DFT (PBEsol) predicts that Ba₂CoAl [R3m, rhombohedral] has an elastic constant C13 of 5.70 GPa, an elastic constant C33 of 21.08 GPa, an elastic constant C44 of 2.68 GPa, a Poisson's ratio (Hill average) of 0.404 and a longitudinal speed of sound in a polycrystal of 2.220 km/s.
DFT (PBEsol) gives KLaIn2Cl6 [R3] an elastic constant C13 of 10.68 GPa, an elastic constant C33 of 11.04 GPa, an elastic constant C44 of 4.80 GPa, a Poisson's ratio (Hill average) of 0.384, a longitudinal speed of sound in a polycrystal of 2.420 km/s and a transverse speed of sound in a polycrystal of 1.051 km/s.
DFT (PBEsol) predicts that Pd₃FePt₄ [P4/mmm, tetragonal] has an elastic constant C13 of 196.6 GPa, an elastic constant C33 of 308.7 GPa, an elastic constant C44 of 89.41 GPa, a largest spin moment on one atom of 2.971 μB, a Poisson's ratio (Hill average) of 0.355 and a longitudinal speed of sound in a polycrystal of 4.548 km/s.
DFT (PBEsol) predicts that Sr₄MgS₅ [I4/mmm, tetragonal] has an elastic constant C13 of 21.28 GPa, an elastic constant C33 of 125.2 GPa, an elastic constant C44 of 27.14 GPa, a Poisson's ratio (Hill average) of 0.236, a longitudinal speed of sound in a polycrystal of 5.366 km/s and a transverse speed of sound in a polycrystal of 3.154 km/s.